Crystal, Symmetry, Case, Functional, Remark, Total oxygen spin population [electrons], Total silicon spin population [electrons]
alpha-quartz SiO2, P3221, "interstitial Si, charge +3, spin 1/2, about C1 symmetry", DD-PBE0 on HSE06 geometries, this charge is never the stable one, 0.34, 0.66